Calculated properties

We ran PET-OMat-S (machine-learned potential) on hexagonal Co3Ge2 (P-6m2, no. 187) and found that its formation energy from the elements is -0.10 eV atom⁻¹. When hexagonal TaSiC2 (P6_3mc, no. 186) is calculated with PET-OMAD-S (machine-learned potential), the formation energy from the elements is 0.08 eV atom⁻¹. We ran PET-OMat-S (machine-learned potential) on orthorhombic ordered PdGe0.5Si0.5 (Pmn2_1, no. 31) and found that its formation energy from the elements is -0.48 eV atom⁻¹. We ran PBEsol on hexagonal LiCuSb (P6_3mc, no. 186) and found that its formation energy from the elements is -0.28 eV atom⁻¹.